## aqueous [MoO3(C6H5O)]⁻, tetrahedral, singlet, ligand bound by 1 phenolic O; ligand, in any protonation state: phenolate
ωB97M-V/SMD//B3LYP-D4 with no outer waters results
Wiberg bond order from Mo to the ligand's phenolic O: 0.66
Wiberg index of the molybdenum–oxo bond: 1.50